Computed values

Within HSE06, Zr4PdAg (Cmmm) is found to have a volume of 20.7 Å3/atom.

SrPdF6 (Fm-3m) was studied in r2SCAN, where its volume equals 19.9 Å3/atom.

Within r2SCAN, InGa4P2Bi3 (I-4m2) is found to have a volume of 28.1 Å3/atom.

Within HSE06, HfFeIrIn (F-43m) (biaxial ε∥ = +2.4%, (110) plane) is found to have a volume of 16.5 Å3/atom.

Within r2SCAN, V2Mn3Al (Cmmm) (remark: doubtful) is found to have a volume of 13.7 Å3/atom.

Cu3Ni (Pm-3m) was studied in r2SCAN, where its volume equals 11.2 Å3/atom.

KTl2InBr4 (P2/m) (-0.8% biaxial strain in the (100) plane) was studied in PBEsol, where its volume equals 34.8 Å3/atom.

OsSbS (P21/c) was studied in PBEsol, where its volume equals 18.4 Å3/atom.